Computed values

formula & space group & system & method & remark & result \\
\hline
AlBiSe & P2$_{1}$/m & uniaxial strain ∥ [010]: -2.4% & r2SCAN+D3(BJ) & - & calculated E$_{gap}$ 0.34 eV \\
V$_{5}$Cu & Cmmm & - & HISS & - & atomic volume 12.8 A^3/atom \\
Zn2SSe & P3m1 & at 1 GPa & Stillinger-Weber (force field) & - & atomic volume 21.2 A^3/atom \\
B$_{4}$N$_{3}$P & Cm & under biaxial strain of -1% in the (001) plane & GFN1-xTB (tight binding) & - & atomic volume 7.3 A^3/atom \\
SnGeMoSiO$_{6}$ & R3 & - & PBEsol+SOC & - & calculated E$_{gap}$ 0.00 eV \\
Ba3La4O9 & R3 & - & r2SCAN+D3(BJ)-ATM & doubtful: it includes the strain energy of another functional's geometry & ΔH$_{f}$ -3.33 eV/atom \\
Ti3Pd5 & P4/mmm & +0.8% biaxial strain in the (110) plane & PET-MAD-S 1.6 (machine-learned potential) & without LO-TO splitting & ω$_{max}$(Γ) 231 cm^-1 \\
Pt$_{4}$BP & P4/mmm & - & r2SCAN meta-GGA & - & ρ$_{0}$ × λ (∥ c) 7.149 10⁻¹⁶ Ω m² \\
BaMg$_{8}$As$_{6}$ & R$\bar{3}$ & - & DFT (PBEsol) & - & lowest optical phonon frequency at Γ (imaginary shown as negative) 73.21 cm^-1 \\
MgSn2 & R-3m & - & r2SCAN meta-GGA & - & near-Fermi-level density of states (DOS, window half-width ≈ 0.2 eV) 0.289 states/eV per atom; mean Fermi speed 8.130 10⁵ m/s; Hill-averaged shear modulus G$_{H}$ 19.38 GPa; Young's modulus (Voigt–Reuss–Hill average) 50.29 GPa; elastic stiffness coefficient c$_{11}$ 68.45 GPa; elastic stiffness coefficient c$_{12}$ 25.39 GPa \\
HgCd$_{2}$Zn$_{3}$Te$_{6}$ & P3m1 & - & HSE06 hybrid DFT & - & lowest optical phonon frequency at Γ (imaginary shown as negative) 19.33 cm^-1 \\
CaZrGe$_{2}$O$_{7}$ & C2 & - & rigid-ion Morse (force field) & - & atomic volume 13.7 A^3/atom \\